First-principles data

According to HSE06 hybrid DFT, N on Si's site with added H near the interface of Si4O5N2 on Si(001) (2.1 Å into the Si from interface 1) (remark: one site in one model; the defect moves or rebonds away from this site; its rebonding leaves an atom further out short of a bond; its depth differs with its charge; this method missed its lab check) has an isotropic 29Si hyperfine parameter at the most spin-polarized atom in charge state -1 of -446.6 MHz.